compound	symmetry	theory	remark	heat of formation [eV per atom]	lab value
K₂H₂SSe	Pm	RPA@r²SCAN	-	-0.89	-
SnGe₄Pb	P3m1	r2SCAN	-	0.14	-
ordered HgS₀.₂₅Se₀.₇₅	Cm	LDA	doubtful: it includes the strain energy of another functional's geometry	-0.18	-
WMoRhAg	Pmmm	r2SCAN	-	0.36	-
BaCaSb2N2	P-4m2	rev-vdW-DF2	doubtful: it includes the strain energy of another functional's geometry	-0.35	-
SrIn2H2	P-3m1	optB88-vdW	-	-0.31	-
CsSiS₃	P1̄	r²SCAN+D3(BJ)	doubtful: it includes the strain energy of another functional's geometry	-1.07	-
Mg2Hg2SSe3	P3m1	SCAN	-	-0.81	-
SnO2	P6322	LDA	doubtful: it includes the strain energy of another functional's geometry	-1.50	SnO2 (tetragonal, P42/mnm): formation enthalpy -580.7 kJ/mol (298 K)
NaAuICl	R3m	WC	-	-0.81	-
YRhH6	R-3m	RPA@r²SCAN	doubtful: it includes the strain energy of another functional's geometry	-0.36	-
Cs₂TlCl₅	I4mm	PBEsol	-	-1.45	-
Cu3AgCl4	I-42m	PBEsol	-	-0.41	-
Y₃AlAs₄	R3m	LAK	doubtful: it includes the strain energy of another functional's geometry	-0.95	-
NaCl-type GaSb	-	PBEsol	-	0.03	GaSb (zincblende, F-43m): formation enthalpy -43.9 kJ/mol (300 K)
La₄Lu₂O₉	P3̄m1	r²SCAN+D3(BJ)-ATM	-	-3.71	-